{"formula": "solid Ga(C8H19Sb)(tBu)3 (C8H19Sb has SMILES C[CH2][Sb]([CH2]C)[C](C)(C)C)", "case": "molecular crystal, SG P21/c, 4 f.u./primitive cell", "xc": "r2SCAN+rVV10//rev-vdW-DF2", "remark": "the same calculation in rev-vdW-DF2 missed its lab check on differences between like compounds", "static sublimation energy (no vibrations) [kJ/mol]": 129.3, "sublimation enthalpy at 298 K (estimated as the static energy minus 2RT) [kJ/mol]": 124.4}
{"formula": "sublimation Mn2(C4H14NSi2)4(s) → Mn2(C4H14NSi2)4(g) (C4H14NSi2 has SMILES C[SiH](C)[N-][SiH](C)C)", "case": "P-1 molecular crystal with 1 formula unit in the primitive unit cell", "xc": "PBE0-D4//rev-vdW-DF2", "remark": "the same calculation in rev-vdW-DF2 missed its lab check on differences between like compounds; the crystal's bond lengths may be wrong, to judge by measurements", "static sublimation energy (no vibrations) [kJ/mol]": 152.0, "sublimation enthalpy at 298 K (estimated as the static energy minus 2RT) [kJ/mol]": 147.0, "D4 dispersion part of the static sublimation energy [kJ/mol]": 179.0}